[BEEF-vdW on rev-vdW-DF2 geometries] bare (100) surface of TiC, ordered monolayer of the phosphonic acid C12H27O3P (R-PO(OH)2 → RPO3H* + ½ H2, R = dodecyl) (remark: not checked against measurements; a small difference, which magnifies errors): reaction energy per additional molecule as coverage goes from 3.06 to 3.57 nm⁻² (negative if favourable) = -2.6 eV, reaction energy per additional molecule as coverage goes from 3.57 to 4.29 nm⁻² (negative if favourable) = -2.1 eV
[r2SCAN+rVV10 on rev-vdW-DF2 geometries] (111) face of bare iridium, ordered monolayer of the carboxylic acid C13H10O2 (R-COOH → RCOO* + ½ H2, R = biphenyl-4-yl) (remark: not checked against measurements; a thicker slab probably binds a little more strongly; a small difference, which magnifies errors): reaction energy per additional molecule as coverage goes from 3.93 to 4.49 nm⁻² (negative if favourable) = -1.9 eV, reaction energy per additional molecule as coverage goes from 4.49 to 5.24 nm⁻² (negative if favourable) = -1.4 eV
[rev-vdW-DF2] bare (10-10) surface of AlN, ordered monolayer of the phosphonic acid C2H7O3P (R-PO(OH)2 → RPO3H* + H*, R = ethyl, H* on a surface anion) (remark: not checked against measurements; a small difference, which magnifies errors; at one density or more, protons moved, so the layer isn't quite the equation's product; at one density or more, the molecules pull a cation off the surface, and may etch it): reaction energy per additional molecule as coverage goes from 3.24 to 4.32 nm⁻² (negative if favourable) = -2.9 eV
[r2SCAN+rVV10 on rev-vdW-DF2 geometries] (110) face of bare tantalum, ordered monolayer of the amine C6H7N (R-NH2 → RNH2*, R = phenyl) (remark: not checked against measurements; a small difference, which magnifies errors; at one density or more, not every molecule is bonded to the surface; at one density or more, a ring has leant over, and binds through its carbons): reaction energy per additional molecule as coverage goes from 3.72 to 4.35 nm⁻² (negative if favourable) = -1.4 eV, reaction energy per additional molecule as coverage goes from 4.35 to 5.21 nm⁻² (negative if favourable) = 4.4 eV